Simulation summary

Calculations on an In atom (bonded to 6 O; 3.15 Å from the defect) at interstitial H (charge +1; as a hydroxyl; nearest metals Zn at 2.4 Å, Zn at 2.5 Å, Zn at 2.7 Å, In at 3.1 Å and Ga at 3.4 Å) in amorphous InGaZnO4 of low density (5.53 g/cm³) with r²SCAN (remark: such values missed their lab check, which had only other elements; a learned potential made the glass; includes a lasting rearrangement of the glass) yield a nuclear quadrupole interaction constant C_Q(¹¹⁵In) of 152 MHz and a η (EFG) of 0.65.